Simulation summary

According to r2SCAN+rVV10//rev-vdW-DF2, CH2CNH on Al-terminated NiAl(100) (remark: the same calculation in rev-vdW-DF2 missed its lab check) has a ΔE_ads (negative for stable adsorption) of -3.68 eV and a ΔEf (vs. CH4(g), NH3(g), H2(g)) of 1.10 eV.
At the RPBE-D3//r2SCAN+rVV10 level, SiH3 adsorbed on Si(111), with one H on each top Si atom (coverage 0.87 per nm², intact) (remark: not checked against measurements; at best metastable, as a reacted form is lower in r2SCAN+rVV10) shows a binding energy to the surface (negative if bound) of -0.18 eV.
According to rev-vdW-DF2//r2SCAN+rVV10, BF3 adsorbed on hydroxylated wurtzite ZnO(0001), with 5.6 bridging OH per nm² (coverage 0.92 per nm², intact) (remark: not checked against measurements; the slab has an unscreened polarization field; a bond of the surface opens) has a binding energy to the surface (negative if bound) of -2.13 eV.
According to RPBE//rev-vdW-DF2, O3 adsorbed on Rh(211) precovered with 1.7 acac per nm² (1.78 nm² cell, acac: acetylacetonate) (remark: the same calculation in rev-vdW-DF2 missed its lab check on clean surfaces; an adsorbed state may be short-lived; only a state on top of the layer, and a chemisorbed one may have been missed; it may split as it lands) has a ΔE_ads (negative for stable adsorption) of -0.32 eV.
According to r2SCAN+rVV10//rev-vdW-DF2, Cu(P(CH3)3)(acac) adsorbed on Al-terminated θ-CuAl2(001) precovered with 16.4 H per nm² (1.83 nm² cell, acac: acetylacetonate) (remark: the same calculation in rev-vdW-DF2 missed its lab check on clean surfaces; the surface itself rearranges; a bond is so stretched that an adsorbate may be little more than its pieces; the layer rearranges into a higher form than its reference, and a lower one may exist; an adsorbed state may be short-lived; it may split as it lands; may include a further rebuilding of the surface) has a ΔE_ads (negative for stable adsorption) of -2.81 eV.
At the RPBE//rev-vdW-DF2 level, H2* on Si-terminated PtSi(011) (b < a < c) at a preadsorbed Cl coverage of 6.3 nm⁻² (1.58 nm² cell) (remark: the same calculation in rev-vdW-DF2 missed its lab check on clean surfaces) shows a ΔE_ads (negative for stable adsorption) of 0.00 eV.
At the optB88-vdW//rev-vdW-DF2 level, SiCl4* on Si-terminated RhSi(011) (MnP prototype, b < a < c) at a preadsorbed F coverage of 10.1 nm⁻² (1.58 nm² cell) (remark: the same calculation in rev-vdW-DF2 missed its lab check on clean surfaces; the surface itself rearranges; the layer rearranges into a lower form than its reference; the layer has a lower arrangement that the search missed; may include a further rebuilding of the surface) shows a ΔE_ads (negative for stable adsorption) of -0.64 eV and a ΔΔE_ads vs. clean surface (positive = weaker binding) of -0.08 eV.
At the r2SCAN+rVV10 level, SiMe3(OMe) adsorbed on bare monoclinic ZrO2(-111) (coverage 0.75 per nm², intact) (remark: not checked against measurements; at best metastable, as a reacted form is lower in r2SCAN+rVV10) shows a binding energy to the surface (negative if bound) of -1.29 eV.